Calculations on CoNi (space group #123) (biaxial ε_∥ = +1.5%, (001) plane) with EAM (force field) yield an atomic volume of 11.5 Å^3/atom.

With DFT (PBEsol), we obtain for SnSi₃CGe₃ (space group #38) a lattice parameter a of 3.652 Å, a lattice parameter b of 8.222 Å, a cell length c of 9.798 Å, a mass density of 4.886 g cm⁻³, an average nearest-neighbor distance of 2.228 Å and a shortest Ge nearest-neighbour distance of 2.391 Å.

Calculations on ZrPtS2Se2 (space group P2/m) with PBE+D3(BJ) yield an E_form of -0.87 eV atom⁻¹.

With DFT (PBE), we obtain for SnGeN2 (space group Ima2) (-0.5% biaxial strain in the (001) plane) a calculated smallest valence-to-conduction band gap at the same k-point of 1.536 eV.

Calculations on Cd₅ZnS₃Se₃ (space group #156) with DFT (r2SCAN) yield a min. optical phonon freq. at Γ (imag. as negative) of 23.19 cm⁻¹.

With MACE-MPA-0 (machine-learned potential), we obtain for HfTa₈AlC₆ (space group #187) a second-order elastic constant C44 of 62.75 GPa.

With DFT (PBEsol), we obtain for HfZr₂C₃ (space group #139) (remark: doubtful: it includes the strain energy of another functional's geometry) an E_form of -0.96 eV atom⁻¹.

With DFT (r2SCAN), we obtain for YScGaN₃ (space group #44) (cell parameters taken from YScAlN₃) a hole effective mass m_h* harmonically averaged over directions of 0.466 m0.

Calculations on Sr₂In₃As₃ (space group #99) with PET-OMat-S (machine-learned potential) (remark: without LO-TO splitting) yield an ω_max(Γ) of 158 cm⁻¹.

With DFT (PBEsol), we obtain for ordered GeS₀.₅Se₀.₅ (space group #166) a mass density of 5.257 g cm⁻³, an average nearest-neighbor distance of 2.720 Å, a lattice parameter a of 3.856 Å, a cell length c of 75.44 Å and a Ge-site bond length averaged over the 6 nearest neighbours of 2.726 Å.

With LDA+U, we obtain for CSi2O6 (space group C2) a hole effective mass m_h* harmonically averaged over directions of 2.774 m0.

Calculations on fcc copper with revPBE yield a DOS within ~0.2 eV of E_F of 0.309 states/eV per atom, a mean Fermi speed of 10.84 10⁵ m/s, a modulus of rigidity (Hill average) of 47.45 GPa, an aggregate Young's modulus Y (VRH) of 126.6 GPa, a second-order elastic constant C11 of 160.2 GPa and a second-order elastic constant C12 of 111.0 GPa. Experimentally, it has a shear modulus of 44 GPa (fcc), a Young's modulus of 125 GPa (fcc, 298 K), a C11 of 168.4 GPa (single crystal, 300 K, adiabatic) and a C12 of 123 GPa (fcc, single crystal, 298 K).